DFT results

Compound & Space group & System & Functional & Remark & Electron work function [eV] & observed \\
\hline
SSeTi & - & Bi$_{Se}$ in a sheet, substitution level 1/12 & PBE & doubtful & 5.04 & - \\
B20 cobalt monosilicide(001) surface & P2$_1$3, No. 198 & 4.4 Å slab & PBE & - & 4.61 & CoSi (P213): work function 4.87 eV (polycrystal) \\